## SnSrTi2O6 (tin strontium titanium oxide) (Amm2, No. 38)
DFT-HSE06 results
calculated band gap: 2.74 eV

## AlGaB2N4 (Cm, No. 8), uniaxial [001] strain of +3%
DFT-PBEsol results
remark: without LO-TO splitting
highest phonon wavenumber at q = 0 (without LO–TO splitting): 979 cm-1

## Ag-Mn-Sn compound Ag2MnSn (Fm-3m, No. 225), in the unit cell of Ni2MnSn
DFT-PBE results
mean density of states in a window of roughly ±0.2 eV centred on E_F: 0.403 states/eV per atom
mean Fermi velocity ⟨v_F⟩: 6.149 10⁵ m/s
near-E_F spin polarization: -36.16 %
largest atomic spin magnetic moment: 3.417 μ_B

## CsCrTa2O7 (Pmc21)
PBE+U results
largest atomic spin magnetic moment: 3.020 μ_B

## K2CdZnP2 (potassium cadmium zinc phosphide) (P-6m2, No. 187)
DFT-PBEsol results
lowest zone-center optical phonon frequency (negative if imaginary): 52.21 cm-1

## SnGe3Te4 (R3m, No. 160)
optB88-vdW results
lowest zone-center optical phonon frequency (negative if imaginary): 40.45 cm-1

## Hf2S (dihafnium sulfide) (P63/mmc, No. 194), (11-20) biaxial strain, ε = -0.5%
AM05 results
mean density of states in a window of roughly ±0.2 eV centred on E_F: 0.432 states/eV per atom

## BiSbSe2Br2 (P21/m)
PBE+D3(BJ) results
volume per atom: 28.7 Å³ per atom

## SrSiN2 (P4/nmm, No. 129)
PET-MAD-S 1.6 (machine-learned potential) results
C44: 90.52 GPa

## HfZrSe4 (hafnium zirconium selenide) (C2/m, No. 12), (100) biaxial strain, ε = +0.5%
r2SCAN+rVV10 results
E(ε) − E(0): 0.557 meV atom⁻¹
mean in-plane stress σ_∥ (positive = tensile): 0.699 GPa

## AlGa3SbPAs2 (Pm, No. 6)
DFT-PBEsol results
volume per atom: 23.4 Å³ per atom

## B2 RuTi
DFT-PBEsol results
density ρ: 8.764 g/cm³
mean nearest-neighbour (NN) spacing: 2.637 Å
length of lattice vector a: 3.045 Å
mean distance between the titanium site and the 8 closest atoms: 2.637 Å
observed: a = 3.067 Å (B2)

## In3GaAl2Sb6 (indium gallium aluminum antimonide) (Cm, No. 8), +1.6% biaxial strain in (100), no Poisson relaxation
PET-OMAD-S+D3(BJ) (machine-learned potential) results
E(ε) − E(0): 5.311 meV atom⁻¹
mean in-plane stress σ_∥ (positive = tensile): 1.681 GPa

## zinc-blende HgSe (F-43m), +3% biaxial strain in the (001) plane
Stillinger-Weber (force field) results
E(ε) − E(0): 9.318 meV atom⁻¹
mean in-plane stress σ_∥ (positive = tensile): 1.730 GPa

## Mg2TiGeO6 (R3)
DFT-PBEsol results
remark: doubtful: it includes the strain energy of another functional's geometry
ΔH_f: -2.59 eV atom⁻¹

## Ba2PCl (R-3m, No. 166), uniaxial [1-100] strain of +3%
PET-OMat-S (machine-learned potential) results
lowest zone-center optical phonon frequency (negative if imaginary): 65.06 cm-1

## AlInNSb (R3m, No. 160), shear strain of +1.5% between the [0001] and [1-100] directions
WC results
mean density of states in a window of roughly ±0.2 eV centred on E_F: 0.248 states/eV per atom
E(ε) − E(0): 0.331 meV atom⁻¹
shearing stress: 0.313 GPa

## TlAuS2 (thallium gold sulfide) (P63/mmc, No. 194)
DFT-r2SCAN results
remark: doubtful: it includes the strain energy of another functional's geometry
ΔH_f: -0.03 eV atom⁻¹

## SrNb3O6 (strontium niobium oxide) (R3m, No. 160)
MACE-MPA-0 (machine-learned potential) results
volume per atom: 12.8 Å³ per atom

## AlIn3P2As2 (R3m, No. 160)
DFT-PBE results
ΔH_f: -0.30 eV atom⁻¹

## InGaAlAs3 (Pmm2)
DFT-PBEsol results
electron band mass: 0.03 m0

## GaAl3As4 (gallium aluminum arsenide) (Amm2, No. 38), (100) biaxial strain, ε = -2.4%
GFN1-xTB (tight binding) results
remark: without LO-TO splitting
highest phonon wavenumber at q = 0 (without LO–TO splitting): 359 cm-1

## Bi3Te2O (P-3m1, No. 164)
r2SCAN+D3(BJ)-ATM results
volume per atom: 28.2 Å³ per atom

## Hf2GeSiO8 (Imm2, No. 44)
DFT-PBE results
volume per atom: 10.8 Å³ per atom

## cubic double perovskite Sr2MgTeO6 (Fm-3m, No. 225)
DFT-PBE results
volume per atom: 12.9 Å³ per atom

## MnHfO3 (R3c)
DFT (LDA) results
remark: not the ground state; doubtful
electron band mass: 2.91 m0

## YLuAl6O12 (yttrium lutetium aluminum oxide) (P1, No. 1)
DFT-PBE results
calculated band gap: 3.89 eV

## NaZn2 (Fd-3m), at 2.5 GPa
DFT-PBE results
remark: doubtful
mean density of states in a window of roughly ±0.2 eV centred on E_F: 0.304 states/eV per atom

## InGa3Al2As6 (indium gallium aluminum arsenide) (P3m1, No. 156), (11-20) biaxial strain, ε = -0.5%
DFT-PBEsol results
remark: doubtful: the gap is so narrow that the bands may be inverted
hole effective mass (harmonic mean over directions): 0.137 m0

## Y2Ga3N5 (yttrium gallium nitride) (I4/mmm, No. 139)
DFT-PBEsol results
remark: without LO-TO splitting
highest phonon wavenumber at q = 0 (without LO–TO splitting): 780 cm-1

## TiNbC2 (R-3m)
DFT (LDA) results
mean density of states in a window of roughly ±0.2 eV centred on E_F: 0.321 states/eV per atom
mean Fermi velocity ⟨v_F⟩: 6.088 10⁵ m/s

## K2PdCl4 (potassium tetrachloropalladate) (P4/mmm, No. 123)
DFT-r2SCAN results
electron band mass: 1.07 m0